crystal	space group	theory	result
Y4GaSn3	Pmm2, #25	DFT (r2SCAN)	mean Bader charge (Y) 1.54 e; mean Bader charge (Ga) -1.43 e; mean Bader charge (Sn) -1.58 e
CePtSn	P-62m, #189	DFT (r2SCAN)	log moment slope with log volume 0.23; hydrostatic bulk modulus 102 GPa
Li5MoBr8	Cmmm	r²SCAN+U	mean electron mass 26.00 m_e
BaIr3Si7	R-3c, #167	DFT (r2SCAN)	interband ε2 (3 eV) 19; interband ε2 (5 eV) 16
Tl2(SeH)I	P21/m, #11	r²SCAN+rVV10	computed least direct gap 1.87 eV; computed band gap with spin-orbit coupling 1.59 eV
Sr2YAlS5	Cmc21, #36	DFT (r2SCAN)	shear modulus 26.9 GPa; Young's modulus 68.2 GPa; Poisson ratio 0.27; density 3.47 g/cm³; hydrostatic bulk modulus 47.8 GPa; universal anisotropy index 1.0
SrHfAs2	R-3m, #166	DFT (r2SCAN)	elastic constant (C11) 138 GPa; elastic constant (C12) 35.2 GPa; elastic constant (C13) 47.0 GPa; elastic constant (C33) 135 GPa; elastic constant (C44) 62.4 GPa; elastic constant (C14) 20.8 GPa
C8H17N5O2	P-1, #2	r²SCAN+rVV10	mean electron mass 8.20 m_e
LaAg2BiS4	P2/m, #10	r²SCAN shifted to the HSE06 gap	refractive index at 589 nm (at 5° from a) 3.43; refractive index at 589 nm (nearly perpendicular to the ab plane) 3.66; refractive index at 589 nm (along b) 3.78
La4BiAsSe2	P2/m	r²SCAN+rVV10	bulk modulus 68 GPa
PdCuGa	C2/m, #12	DFT (r2SCAN)	electrons per atom (filled shells, Ga 4p) 2.4; band centre from the Fermi level (filled shells, Ga 4p) -4.12 eV
MnWMoO6	Pc, #7	r²SCAN+U	net moment 0.33 μB/atom